Computed values

HSE predicts that N on C's site next to a vacancy of C in 4H-SiC (P63mc) (in its lowest form at each charge) (remark: not checked against measurements) has a change in formation energy at a hydrostatic volume change of -1.5% (charge 0) of -68 meV, a change in formation energy at a hydrostatic volume change of +1.5% (charge 0) of 55 meV, a change in formation energy at -2% biaxial strain in the (001) plane (charge 0) of -661 meV, a change in formation energy at -1% strain under uniaxial stress along [100] in the most favourable orientation (charge 0) of -190 meV and a change in formation energy at +1% strain under uniaxial stress along [100] in the most favourable orientation (charge 0) of -9 meV.
GGA-PBEsol predicts that a substitutional In impurity in Ir (remark: this method missed its lab check) has a change in formation energy at a hydrostatic volume change of -1.5% of 163 meV, a change in formation energy at a hydrostatic volume change of +1.5% of -163 meV, a change in formation energy at -2% biaxial strain in the (111) plane of 302 meV, a change in formation energy at +2% biaxial strain in the (111) plane of -345 meV, a change in formation energy at -1% strain under uniaxial stress along [100] of 44 meV and a change in formation energy at +1% strain under uniaxial stress along [100] of -50 meV.
HSE gives a Zn atom occupying a Cu lattice site in Cu2O (Pn-3m) (energetically preferred configuration in each charge state) (remark: the supercell may bias an open shell's anisotropy; not checked against measurements) a change in formation energy at a hydrostatic volume change of -1.5% (charge 0) of 37 meV, a change in formation energy at a hydrostatic volume change of +1.5% (charge 0) of -41 meV, a change in formation energy at -2% biaxial strain in the (001) plane in the most favourable orientation (charge 0) of -10 meV, a change in formation energy at +2% biaxial strain in the (001) plane in the most favourable orientation (charge 0) of -43 meV, a change in formation energy at -1% strain under uniaxial stress along [110] in the most favourable orientation (charge 0) of -6 meV and a change in formation energy at +1% strain under uniaxial stress along [110] in the most favourable orientation (charge 0) of -12 meV.
HSE predicts that a B atom occupying a Mg lattice site neighboring a F atom occupying an O lattice site in MgO (energetically preferred configuration in each charge state) (remark: not checked against measurements) has a change in formation energy at a hydrostatic volume change of -1.5% (charge 0) of 159 meV, a change in formation energy at a hydrostatic volume change of +1.5% (charge 0) of -165 meV, a change in formation energy at -2% biaxial strain in the (001) plane in the most favourable orientation (charge 0) of 14 meV, a change in formation energy at +2% biaxial strain in the (001) plane in the most favourable orientation (charge 0) of -449 meV, a change in formation energy at -1% strain under uniaxial stress along [110] in the most favourable orientation (charge 0) of -77 meV and a change in formation energy at +1% strain under uniaxial stress along [110] in the most favourable orientation (charge 0) of -137 meV.
HSE predicts that interstitial Li in α-quartz SiO2 (P3_221) (energetically preferred configuration in each charge state) (remark: not checked against measurements) has a change in formation energy at a hydrostatic volume change of -1.5% (charge +1, Fermi level at the valence band top) of 12 meV, a change in formation energy at a hydrostatic volume change of +1.5% (charge +1, Fermi level at the valence band top) of -7 meV, a change in formation energy at -2% biaxial strain in the (001) plane (charge +1, Fermi level at the valence band top) of 46 meV, a change in formation energy at +2% biaxial strain in the (001) plane (charge +1, Fermi level at the valence band top) of -18 meV, a change in formation energy at -1% strain under uniaxial stress along [100] in the most favourable orientation (charge +1, Fermi level at the valence band top) of 7 meV and a change in formation energy at +1% strain under uniaxial stress along [100] in the most favourable orientation (charge +1, Fermi level at the valence band top) of -4 meV.
HSE gives Mg on Al's site in theta-Al2O3 (C2/m) (in its lowest form at each charge) (remark: not checked against measurements) a change in formation energy at a hydrostatic volume change of -1.5% (charge -1, Fermi level at the valence band top) of 101 meV, a change in formation energy at a hydrostatic volume change of +1.5% (charge -1, Fermi level at the valence band top) of -102 meV, a change in formation energy at -2% biaxial strain in the (001) plane (charge -1, Fermi level at the valence band top) of 218 meV, a change in formation energy at +2% biaxial strain in the (001) plane (charge -1, Fermi level at the valence band top) of -236 meV, a change in formation energy at -1% strain under uniaxial stress along [100] (charge -1, Fermi level at the valence band top) of 19 meV and a change in formation energy at +1% strain under uniaxial stress along [100] (charge -1, Fermi level at the valence band top) of -20 meV.
HSE predicts that a Cd atom occupying a Si lattice site in zinc-blende Si0.5Ge0.5 (ordered alloy, lowest-energy configuration for each charge state) (remark: the spin is unsure; not checked against measurements) has a change in formation energy at a hydrostatic volume change of -1.5% (charge 0) of 96 meV, a change in formation energy at a hydrostatic volume change of +1.5% (charge 0) of -95 meV, a change in formation energy at -2% biaxial strain in the (001) plane in the most favourable orientation (charge 0) of 21 meV, a change in formation energy at +2% biaxial strain in the (001) plane in the most favourable orientation (charge 0) of -242 meV, a change in formation energy at -1% strain under uniaxial stress along [110] in the most favourable orientation (charge 0) of 7 meV and a change in formation energy at +1% strain under uniaxial stress along [110] in the most favourable orientation (charge 0) of -91 meV.
GGA-PBEsol predicts that Ga on Al's site in Al (Fm-3m) (remark: this method missed its lab check) has a change in formation energy at a hydrostatic volume change of -1.5% of 6 meV, a change in formation energy at a hydrostatic volume change of +1.5% of -6 meV, a change in formation energy at -2% biaxial strain in the (111) plane of 4 meV, a change in formation energy at +2% biaxial strain in the (111) plane of -12 meV, a change in formation energy at -1% strain under uniaxial stress along [100] of 1 meV and a change in formation energy at +1% strain under uniaxial stress along [100] of -1 meV.
HSE predicts that a Cd atom occupying a Si lattice site in β-Si3N4 (energetically preferred configuration in each charge state) (remark: not checked against measurements) has a change in formation energy at a hydrostatic volume change of -1.5% (charge -2, Fermi level at the valence band top) of 387 meV, a change in formation energy at a hydrostatic volume change of +1.5% (charge -2, Fermi level at the valence band top) of -384 meV, a change in formation energy at -2% biaxial strain in the (001) plane (charge -2, Fermi level at the valence band top) of 696 meV, a change in formation energy at +2% biaxial strain in the (001) plane (charge -2, Fermi level at the valence band top) of -751 meV, a change in formation energy at -1% strain under uniaxial stress along [100] in the most favourable orientation (charge -2, Fermi level at the valence band top) of 32 meV and a change in formation energy at +1% strain under uniaxial stress along [100] in the most favourable orientation (charge -2, Fermi level at the valence band top) of -156 meV.
HSE predicts that a B atom occupying a Si lattice site neighboring interstitial H in Si2N2O (Cmc2_1) (energetically preferred configuration in each charge state) (remark: not checked against measurements) has a change in formation energy at a hydrostatic volume change of -1.5% (charge 0) of -38 meV, a change in formation energy at a hydrostatic volume change of +1.5% (charge 0) of 37 meV, a change in formation energy at -2% biaxial strain in the (001) plane (charge 0) of 48 meV, a change in formation energy at +2% biaxial strain in the (001) plane (charge 0) of -110 meV, a change in formation energy at -1% strain under uniaxial stress along [100] (charge 0) of 71 meV and a change in formation energy at +1% strain under uniaxial stress along [100] (charge 0) of -81 meV.
HSE predicts that the O vacancy neighboring the O vacancy in ZrSiO4 (I4_1/amd) (energetically preferred configuration in each charge state) (remark: not checked against measurements) has a change in formation energy at a hydrostatic volume change of -1.5% (charge +4, Fermi level at the valence band top) of 111 meV, a change in formation energy at a hydrostatic volume change of +1.5% (charge +4, Fermi level at the valence band top) of -126 meV, a change in formation energy at -2% biaxial strain in the (001) plane (charge +4, Fermi level at the valence band top) of 170 meV, a change in formation energy at +2% biaxial strain in the (001) plane (charge +4, Fermi level at the valence band top) of -218 meV, a change in formation energy at -1% strain under uniaxial stress along [100] in the most favourable orientation (charge +4, Fermi level at the valence band top) of 38 meV and a change in formation energy at +1% strain under uniaxial stress along [100] in the most favourable orientation (charge +4, Fermi level at the valence band top) of -54 meV.
HSE gives a Pt atom occupying an Al lattice site in AlN (energetically preferred configuration in each charge state) (remark: not checked against measurements) a change in formation energy at a hydrostatic volume change of -1.5% (charge 0) of 154 meV, a change in formation energy at a hydrostatic volume change of +1.5% (charge 0) of -149 meV, a change in formation energy at -2% biaxial strain in the (001) plane (charge 0) of 222 meV, a change in formation energy at +2% biaxial strain in the (001) plane (charge 0) of -246 meV, a change in formation energy at -1% strain under uniaxial stress along [100] in the most favourable orientation (charge 0) of 40 meV and a change in formation energy at +1% strain under uniaxial stress along [100] in the most favourable orientation (charge 0) of -44 meV.
HSE gives Al on C's site next to As on C's site in C (Fd-3m) (in its lowest form at each charge) (remark: the pair may not be bound) a change in formation energy at a hydrostatic volume change of -1.5% (charge 0) of 888 meV, a change in formation energy at a hydrostatic volume change of +1.5% (charge 0) of -871 meV, a change in formation energy at -2% biaxial strain in the (001) plane in the most favourable orientation (charge 0) of 2084 meV, a change in formation energy at +2% biaxial strain in the (001) plane in the most favourable orientation (charge 0) of -2043 meV, a change in formation energy at -1% strain under uniaxial stress along [110] in the most favourable orientation (charge 0) of 450 meV and a change in formation energy at +1% strain under uniaxial stress along [110] in the most favourable orientation (charge 0) of -570 meV.
HSE predicts that a F atom occupying an O lattice site neighboring a W atom occupying a Hf lattice site in ordered Hf0.5Zr0.5O2 (Pc) (ordered alloy, lowest-energy configuration for each charge state) (remark: the supercell may bias an open shell's anisotropy; not checked against measurements) has a change in formation energy at a hydrostatic volume change of -1.5% (charge -1, Fermi level at the valence band top) of 102 meV, a change in formation energy at a hydrostatic volume change of +1.5% (charge -1, Fermi level at the valence band top) of -100 meV, a change in formation energy at -2% biaxial strain in the (001) plane (charge -1, Fermi level at the valence band top) of 9 meV, a change in formation energy at +2% biaxial strain in the (001) plane (charge -1, Fermi level at the valence band top) of -136 meV, a change in formation energy at -1% strain under uniaxial stress along [100] (charge -1, Fermi level at the valence band top) of -9 meV and a change in formation energy at +1% strain under uniaxial stress along [100] (charge -1, Fermi level at the valence band top) of 3 meV.
HSE predicts that Cl on O's site next to N on O's site in monoclinic ZrO2 (P21/c) (in its lowest form at each charge) (remark: the supercell may bias an open shell's anisotropy; unreliable, as a carrier is only weakly bound; not checked against measurements) has a change in formation energy at a hydrostatic volume change of -1.5% (charge -1, Fermi level at the valence band top) of 126 meV, a change in formation energy at a hydrostatic volume change of +1.5% (charge -1, Fermi level at the valence band top) of -140 meV, a change in formation energy at -2% biaxial strain in the (001) plane (charge -1, Fermi level at the valence band top) of 717 meV, a change in formation energy at +2% biaxial strain in the (001) plane (charge -1, Fermi level at the valence band top) of -549 meV, a change in formation energy at -1% strain under uniaxial stress along [100] (charge -1, Fermi level at the valence band top) of 62 meV and a change in formation energy at +1% strain under uniaxial stress along [100] (charge -1, Fermi level at the valence band top) of -69 meV.
GGA-PBEsol predicts that a Li atom occupying an Al lattice site in L12 ScAl3 (Pm-3m) (remark: not checked against measurements) has a change in formation energy at a hydrostatic volume change of -1.5% of 12 meV, a change in formation energy at a hydrostatic volume change of +1.5% of -14 meV, a change in formation energy at -2% biaxial strain in the (001) plane in the most favourable orientation of 5 meV, a change in formation energy at +2% biaxial strain in the (001) plane in the most favourable orientation of -38 meV, a change in formation energy at -1% strain under uniaxial stress along [100] in the most favourable orientation of 3 meV and a change in formation energy at +1% strain under uniaxial stress along [100] in the most favourable orientation of -11 meV.
HSE predicts that a N atom occupying an O lattice site neighboring a N atom occupying an O lattice site in β-Ga2O3 (energetically preferred configuration in each charge state) (remark: the pair may not be bound; not checked against measurements) has a change in formation energy at a hydrostatic volume change of -1.5% (charge -2, Fermi level at the valence band top) of 138 meV, a change in formation energy at a hydrostatic volume change of +1.5% (charge -2, Fermi level at the valence band top) of -137 meV, a change in formation energy at -2% biaxial strain in the (001) plane (charge -2, Fermi level at the valence band top) of 284 meV, a change in formation energy at +2% biaxial strain in the (001) plane (charge -2, Fermi level at the valence band top) of -472 meV, a change in formation energy at -1% strain under uniaxial stress along [100] (charge -2, Fermi level at the valence band top) of 54 meV and a change in formation energy at +1% strain under uniaxial stress along [100] (charge -2, Fermi level at the valence band top) of -59 meV.
HSE gives a Pt atom occupying a Ga lattice site in GaN (energetically preferred configuration in each charge state) (remark: not checked against measurements) a change in formation energy at a hydrostatic volume change of -1.5% (charge 0) of 113 meV, a change in formation energy at a hydrostatic volume change of +1.5% (charge 0) of -109 meV, a change in formation energy at -2% biaxial strain in the (001) plane (charge 0) of 192 meV, a change in formation energy at +2% biaxial strain in the (001) plane (charge 0) of -204 meV, a change in formation energy at -1% strain under uniaxial stress along [100] in the most favourable orientation (charge 0) of 33 meV and a change in formation energy at +1% strain under uniaxial stress along [100] in the most favourable orientation (charge 0) of -36 meV.
GGA-PBEsol gives a Li atom occupying a Ti lattice site in TiN (remark: not checked against measurements) a change in formation energy at a hydrostatic volume change of -1.5% of -60 meV, a change in formation energy at a hydrostatic volume change of +1.5% of 52 meV, a change in formation energy at -2% biaxial strain in the (001) plane of -161 meV, a change in formation energy at +2% biaxial strain in the (001) plane of 86 meV, a change in formation energy at -1% strain under uniaxial stress along [100] of -28 meV and a change in formation energy at +1% strain under uniaxial stress along [100] of 21 meV.
HSE predicts that interstitial H next to interstitial H in HfO2 (Pca21) (in its lowest form at each charge) (remark: not checked against measurements) has a change in formation energy at a hydrostatic volume change of -1.5% (charge -2, Fermi level at the valence band top) of 132 meV, a change in formation energy at a hydrostatic volume change of +1.5% (charge -2, Fermi level at the valence band top) of -127 meV, a change in formation energy at -2% biaxial strain in the (001) plane (charge -2, Fermi level at the valence band top) of -7 meV, a change in formation energy at +2% biaxial strain in the (001) plane (charge -2, Fermi level at the valence band top) of -126 meV, a change in formation energy at -1% strain under uniaxial stress along [100] (charge -2, Fermi level at the valence band top) of -74 meV and a change in formation energy at +1% strain under uniaxial stress along [100] (charge -2, Fermi level at the valence band top) of 62 meV.
GGA-PBEsol gives a substitutional Rh impurity in Au (remark: this method missed its lab check) a change in formation energy at a hydrostatic volume change of -1.5% of -61 meV, a change in formation energy at a hydrostatic volume change of +1.5% of 57 meV, a change in formation energy at -2% biaxial strain in the (111) plane of -54 meV, a change in formation energy at +2% biaxial strain in the (111) plane of 56 meV, a change in formation energy at -1% strain under uniaxial stress along [100] of -1 meV and a change in formation energy at +1% strain under uniaxial stress along [100] of 2 meV.
GGA-PBEsol predicts that a Ni atom occupying an Al lattice site in B2 AlRu (remark: not checked against measurements) has a change in formation energy at a hydrostatic volume change of -1.5% of -52 meV, a change in formation energy at a hydrostatic volume change of +1.5% of 51 meV, a change in formation energy at -2% biaxial strain in the (001) plane of -84 meV, a change in formation energy at +2% biaxial strain in the (001) plane of 62 meV, a change in formation energy at -1% strain under uniaxial stress along [100] of -13 meV and a change in formation energy at +1% strain under uniaxial stress along [100] of 11 meV.
HSE predicts that a substitutional B impurity neighboring interstitial O in Si (energetically preferred configuration in each charge state) has a change in formation energy at a hydrostatic volume change of -1.5% (charge -1, Fermi level at the valence band top) of -58 meV, a change in formation energy at a hydrostatic volume change of +1.5% (charge -1, Fermi level at the valence band top) of 54 meV, a change in formation energy at -2% biaxial strain in the (001) plane in the most favourable orientation (charge -1, Fermi level at the valence band top) of -208 meV, a change in formation energy at +2% biaxial strain in the (001) plane in the most favourable orientation (charge -1, Fermi level at the valence band top) of -97 meV, a change in formation energy at -1% strain under uniaxial stress along [110] in the most favourable orientation (charge -1, Fermi level at the valence band top) of -154 meV and a change in formation energy at +1% strain under uniaxial stress along [110] in the most favourable orientation (charge -1, Fermi level at the valence band top) of -74 meV.
HSE gives Mg on Sc's site in cubic Sc2O3 (Ia-3) (in its lowest form at each charge) (remark: not checked against measurements) a change in formation energy at a hydrostatic volume change of -1.5% (charge -1, Fermi level at the valence band top) of -16 meV, a change in formation energy at a hydrostatic volume change of +1.5% (charge -1, Fermi level at the valence band top) of 10 meV, a change in formation energy at -2% biaxial strain in the (001) plane in the most favourable orientation (charge -1, Fermi level at the valence band top) of -102 meV, a change in formation energy at +2% biaxial strain in the (001) plane in the most favourable orientation (charge -1, Fermi level at the valence band top) of -89 meV, a change in formation energy at -1% strain under uniaxial stress along [110] in the most favourable orientation (charge -1, Fermi level at the valence band top) of -25 meV and a change in formation energy at +1% strain under uniaxial stress along [110] in the most favourable orientation (charge -1, Fermi level at the valence band top) of -20 meV.